Simulation summary

* AgCd3PS6 (Cc): r²SCAN shifted to the HSE06 gap refractive index in the long-wavelength limit 2.33, high-frequency dielectric constant ε∞ 5.42, refractive index at 589 nm 2.45, optical anisotropy Δn in the long-wavelength limit 0.010, birefringence at a wavelength of 589 nm 0.019, photon energy at which the direct absorption coefficient reaches 1 μm⁻¹ 2.73 eV
* AlCr2FrO8 (P-3m1): r²SCAN+U electric field gradient Vzz at Fr -0.21 ×10²¹ V/m², asymmetry parameter of the electric field gradient at Fr 0.00, electric field gradient Vzz at Al 0.02 ×10²¹ V/m², asymmetry parameter of the electric field gradient at Al 0.00, Al quadrupolar coupling constant CQ (absolute value) 0.070 MHz, highest ν_NQR(Al) 0.021 MHz